Calculated properties

Within PBEsol+DMFT, neutral O_i in Ba2FeTaO6 [P4/mmm, No. 123] (30 atoms per supercell) (remark: not the ground state) is found to have a largest lasting moment of a d shell in the paramagnet of 4.681 μB and a largest instantaneous moment of a d shell of 4.710 μB.
In_Zn in Mn3Pd4Zn [I4/mmm, No. 139] (site fraction 1/4) was studied in PBEsol+DMFT, where its largest lasting moment of a d shell in the paramagnet equals 4.030 μB and its largest instantaneous moment of a d shell equals 4.109 μB.
Within PBEsol+DMFT, Ni3Sb [I4/mmm, No. 139] is found to have a largest lasting moment of a d shell in the paramagnet of 0.103 μB, a largest instantaneous moment of a d shell of 0.994 μB and a mass enhancement of the quasiparticles of 1.487.
Within PBEsol+DMFT, NiSe [P-3m1, No. 164] is found to have a largest lasting moment of a d shell in the paramagnet of 0.109 μB, a largest instantaneous moment of a d shell of 1.074 μB and a mass enhancement of the quasiparticles of 1.341.